An O atom (bonded to 4 In at 2.12 to 2.50 Å) in amorphous In-Ga-Zn-O (In:Ga:Zn = 3:2:1) (melt-quench model no. 6, without defects) was studied in DFT (r2SCAN) (remark: such values missed their lab check; a learned potential made the glass), where its ¹⁷O NMR quadrupolar coupling parameter C_Q equals 3.90 MHz and its quadrupole asymmetry parameter η equals 0.15.

Within LAK on r2SCAN geometries, an O atom (bonded to 4 In; 3.45 Å from the defect) at interstitial H (charge -1; as a hydroxyl; nearest metals In at 2.2 Å, In at 2.5 Å, Zn at 2.5 Å, In at 2.9 Å and Zn at 3.2 Å) in amorphous In-Zn mixed oxide with a molar In-to-Zn ratio of 2:1 (remark: such values missed their lab check; a learned potential made the glass; it may ionize in a larger cell; metals trap two of the electrons, and in HSE06 such forms are almost never as stable as charge +1) is found to have a ¹⁷O NMR quadrupolar coupling parameter C_Q of 2.23 MHz.

An O atom (bonded to 3 Ga at 1.82 to 1.93 Å) (the higher in coupling of 2 such) in non-crystalline Ga2O3 (melt-quench model no. 8, without defects) was studied in HSE06 on r2SCAN geometries (remark: such values missed their lab check; a learned potential made the glass), where its ¹⁷O NMR quadrupolar coupling parameter C_Q equals 6.15 MHz.

An O atom (bonded to 3 Ga; 2.89 Å from the defect) at interstitial H (charge +1; as a hydroxyl; nearest metals Ga at 2.3 Å, Ga at 2.5 Å, Ga at 2.6 Å, In at 2.8 Å and In at 2.9 Å) in amorphous In-Ga mixed oxide with a molar In-to-Ga ratio of 1:2 was studied in DFT (r2SCAN) (remark: such values missed their lab check; a learned potential made the glass), where its ¹⁷O NMR quadrupolar coupling parameter C_Q equals 5.77 MHz and its quadrupole asymmetry parameter η equals 0.50.

Within DFT (r2SCAN), an O atom (bonded to 2 In and 2 Zn; 3.58 Å from the defect) at interstitial H (charge -1; as H on metal; nearest metals Zn at 1.6 Å, In at 1.8 Å, Zn at 2.4 Å, Zn at 2.9 Å and Zn at 3.1 Å) in amorphous In-Zn mixed oxide with a molar In-to-Zn ratio of 1:2 (remark: such values missed their lab check; a learned potential made the glass; usually not the lowest form at this charge) is found to have a ¹⁷O NMR quadrupolar coupling parameter C_Q of -3.29 MHz and a quadrupole asymmetry parameter η of 0.68.

An O atom (bonded to 1 In and 2 Ga; 3.32 Å from the defect) at an O vacancy with one H 5.5 Å away (charge +1; as H on metal; the missing O was bonded to 1 In and 2 Ga; the metals nearest to the vacant site are Ga at 1.8 Å, Ga at 2.1 Å, In at 2.3 Å, Ga at 2.8 Å and Ga at 3.3 Å) in amorphous In-Ga-Zn-O (In:Ga:Zn = 2:3:1) was studied in DFT (r2SCAN) (remark: such values missed their lab check; a learned potential made the glass), where its ¹⁷O NMR quadrupolar coupling parameter C_Q equals 4.69 MHz and its quadrupole asymmetry parameter η equals 0.48.

Within DFT (r2SCAN), an O atom (bonded to 2 In and 2 Zn at 1.95 to 2.37 Å) in amorphous In-Zn mixed oxide with a molar In-to-Zn ratio of 1:5 (melt-quench model no. 4, without defects) (remark: such values missed their lab check; a learned potential made the glass) is found to have a ¹⁷O NMR quadrupolar coupling parameter C_Q of -2.15 MHz and a quadrupole asymmetry parameter η of 0.74.

Within DFT (r2SCAN), an O atom (bonded to 2 Ga and 2 Zn at 1.91 to 2.10 Å) in amorphous In-Ga-Zn-O (In:Ga:Zn = 1:1:4) (melt-quench model no. 6, without defects) (remark: such values missed their lab check; a learned potential made the glass) is found to have a ¹⁷O NMR quadrupolar coupling parameter C_Q of 1.64 MHz and a quadrupole asymmetry parameter η of 0.38.